Simulation summary

According to B3LYP-D4/C-PCM, the first transition state in the aqueous cleavage of the Si-N bond of Si(OSi(OH)3)(OH)2-NHSiH3 (a cluster model of nitride with silica on it) by two HF (3 further explicit waters, etchant at 1 mol/L, its parts already together, associative path; at this point: Si-F forms and H transfer) has a distance between the central Si and the leaving N of 1.829 Å, an imag. freq. (abs. value) of 147 cm-1, a forming Si–F bond distance of 2.375 Å and an entering group–reaction centre–leaving group angle of 174 deg.
According to B3LYP-D4/C-PCM, the third transition state in the aqueous cleavage of the Si-N bond of Si(CH2SiH3)(OH)2-NHSiH3 (a cluster model of SiCN) by F⁻ with NH4⁺ (3 further explicit waters, etchant at 1 mol/L, its parts already together, associative path; at this point: H transfer) has a distance between the central Si and the leaving N of 2.113 Å and an imag. freq. (abs. value) of 780 cm-1.
According to B3LYP-D4/C-PCM, the fourth transition state in the aqueous cleavage of the Si-N bond of Si(OSiH3)(NH2)2-NHSiH3 (a cluster model of silicon oxynitride) by H2F3⁻ (3 further explicit waters, etchant at 1 mol/L, associative path; at this point: H transfer) has a distance between the central Si and the leaving N of 1.891 Å and an imag. freq. (abs. value) of 778 cm-1.
At the B3LYP-D4/C-PCM level, the first intermediate in the aqueous cleavage of the Si-N bond of SiF2-NH in the ring SiF2NH(SiH2NH) (a cluster model of silicon nitride) by water (helped by H3PO4) (3 further explicit waters, etchant at 1 mol/L, associative path; at this point: adduct) shows a distance between the central Si and the leaving N of 1.787 Å, a new Si–O bond length of 1.857 Å and a ∠(new ligand–central atom–leaving group) of 174 deg.
According to B3LYP-D4/C-PCM, the third intermediate in the aqueous cleavage of the Si-N bond of Si(NH2)F2-NHSiH3 (a cluster model of silicon nitride) by H3PO4 with H3O⁺ (3 further explicit waters, etchant at 1 mol/L, its parts already together, associative path; at this point: adduct) has a distance between the central Si and the leaving N of 1.931 Å.
According to B3LYP-D4/C-PCM, the third stable intermediate on the aqueous OH⁻ pathway for Si-N bond breaking in SiF3-N(SiH3)2 as a cluster model of silicon nitride (6 further explicit waters, etchant at 1 mol/L, associative path; at this point: adduct) has a distance between the central Si and the leaving N of 2.078 Å.
According to B3LYP-D4/C-PCM, the fifth intermediate in the aqueous cleavage of the Si-N bond of Si(NH2)F2-N(SiH3)2 (a cluster model of silicon nitride) by water (helped by NH3) (3 further explicit waters, etchant at 1 mol/L, associative path; at this point: adduct) has a distance between the central Si and the leaving N of 1.849 Å.
According to B3LYP-D4/C-PCM, the second intermediate in the aqueous cleavage of the Si-N bond of Si(NH2)3-NH2 (a cluster model of silicon nitride) by HF (1 further explicit water, etchant at 1 mol/L, associative path; at this point: adduct) has a distance between the central Si and the leaving N of 2.041 Å, a new Si–F bond length of 1.716 Å and a ∠(new ligand–central atom–leaving group) of 179 deg.
According to B3LYP-D4/C-PCM, the second transition state in the aqueous cleavage of the Si-N bond of SiF3-NHCH3 (a cluster model of SiCN) by acid hydrolysis with H3O⁺ (3 further explicit waters, etchant at 1 mol/L, associative path; at this point: H transfer) has a distance between the central Si and the leaving N of 1.929 Å and an imag. freq. (abs. value) of 487 cm-1.
At the B3LYP-D4/C-PCM level, the third intermediate in the aqueous cleavage of the Si-N bond of Si(CH3)(NH2)2-NHSiH3 (a cluster model of SiCN) by HF with HCl (3 further explicit waters, etchant at 1 mol/L, its parts already together, associative path; at this point: adduct) shows a distance between the central Si and the leaving N of 1.965 Å, a new Si–F bond length of 1.655 Å and a ∠(new ligand–central atom–leaving group) of 87 deg.
According to B3LYP-D4/C-PCM, the transition state in the aqueous cleavage of the Si-N bond of Si(CH3)3-NHSiH3 (a cluster model of SiCN) by HO2⁻ (keeping its O-O bond) (3 further explicit waters, etchant at 1 mol/L, direct path with no adduct; at this point: Si-O forms, Si-N breaks and H transfer) has a distance between the central Si and the leaving N of 2.045 Å, an imag. freq. (abs. value) of 1075 cm-1, a forming Si–O bond distance of 1.922 Å and an entering group–reaction centre–leaving group angle of 171 deg.
At the B3LYP-D4/C-PCM level, the second intermediate in the aqueous cleavage of the Si-N bond of Si(CH2SiH3)(OH)2-NHSiH3 (a cluster model of SiCN) by OH⁻ with N(CH3)4⁺ (3 further explicit waters, etchant at 1 mol/L, its parts already together, associative path; at this point: adduct) shows a distance between the central Si and the leaving N of 2.052 Å.
At the B3LYP-D4/C-PCM level, the first transition state in the aqueous cleavage of the Si-N bond of Si(NH2)3-NH2 (a cluster model of silicon nitride) by H3PO4 (4 further explicit waters, etchant at 1 mol/L, associative path; at this point: Si-O forms) shows a distance between the central Si and the leaving N of 1.692 Å, an imag. freq. (abs. value) of 49 cm-1, a forming Si–O bond distance of 3.001 Å and an entering group–reaction centre–leaving group angle of 80 deg.
At the B3LYP-D4/C-PCM level, the third transition state in the aqueous cleavage of the Si-N bond of Si(CH2SiH3)(OH)2-NHSiH3 (a cluster model of SiCN) by water (helped by NH3) (3 further explicit waters, etchant at 1 mol/L, associative path; at this point: Si-N breaks) shows a distance between the central Si and the leaving N of 2.386 Å and an imag. freq. (abs. value) of 111 cm-1.
According to B3LYP-D4/C-PCM, the second intermediate in the aqueous cleavage of the Si-N bond of Si(OH)3-NHSi(NH2)3 (a cluster model of silicon nitride) by water (3 further explicit waters, in pure water, associative path; at this point: adduct) has a distance between the central Si and the leaving N of 2.100 Å.
According to ωB97X-D3(BJ), the saddle point on the gas-phase silylation path Hf(N(CH3)2)4 + Si2H6 → Hf(N(CH3)2)3(SiH3) + SiH3N(CH3)2 (singlet PES) has a forming Si–N bond length of 1.86 Å and a Si–N Mayer bond order (forming bond) of 0.75.
At the B3LYP-D4/C-PCM level, the second transition state in the aqueous cleavage of the Si-N bond of Si(OH)3-NHSiH3 (a cluster model of silicon nitride) by HF2⁻ (1 further explicit water, etchant at 1 mol/L, associative path; at this point: 2 H transfers) shows a distance between the central Si and the leaving N of 1.826 Å and an imag. freq. (abs. value) of 1112 cm-1.
At the B3LYP-D4/C-PCM level, TS1 of aqueous Si-N scission by HF2⁻ (silicon nitride modeled as the cluster SiF3-N(SiH3)2) (2 further explicit waters, etchant at 1 mol/L, associative path; at this point: Si-F forms and H transfer) shows a distance between the central Si and the leaving N of 1.684 Å, an imag. freq. (abs. value) of 100 cm-1, a forming Si–F bond distance of 2.457 Å and an entering group–reaction centre–leaving group angle of 81 deg.
At the B3LYP-D4/C-PCM level, the first transition state in the aqueous cleavage of the Si-N bond of Si(NHSiH3)(OH)2-NHSiH3 (a cluster model of silicon nitride) by HF2⁻ with NH4⁺ (3 further explicit waters, etchant at 1 mol/L, its parts already together, associative path; at this point: Si-F forms) shows a distance between the central Si and the leaving N of 1.722 Å, an imag. freq. (abs. value) of 98 cm-1, a forming Si–F bond distance of 2.293 Å and an entering group–reaction centre–leaving group angle of 82 deg.
At the B3LYP-D4/C-PCM level, the intermediate minimum on the reaction profile for Si–N scission by H2F3⁻ in the water-solvated SiCN model cluster Si(CH3)(OH)2-NHSiH3 (3 further explicit waters, etchant at 1 mol/L, associative path; at this point: adduct) shows a distance between the central Si and the leaving N of 2.091 Å, a new Si–F bond length of 1.713 Å and a ∠(new ligand–central atom–leaving group) of 173 deg.
At the B3LYP-D4/C-PCM level, the first intermediate in the aqueous cleavage of the Si-N bond of Si(OSiH3)2(NH2)-NHSiH3 (a cluster model of silicon oxynitride) by HF2⁻ with NH4⁺ (3 further explicit waters, etchant at 1 mol/L, its parts already together, associative path; at this point: adduct) shows a distance between the central Si and the leaving N of 1.731 Å, a new Si–F bond length of 1.740 Å and a ∠(new ligand–central atom–leaving group) of 90 deg.
At the B3LYP-D4/C-PCM level, the third transition state in the aqueous cleavage of the Si-N bond of Si(NHSiH3)(NH2)2-NHSiH3 (a cluster model of silicon nitride) by HF with H3PO4 (3 further explicit waters, etchant at 1 mol/L, its parts already together, associative path; at this point: 2 H transfers) shows a distance between the central Si and the leaving N of 1.862 Å and an imag. freq. (abs. value) of 796 cm-1.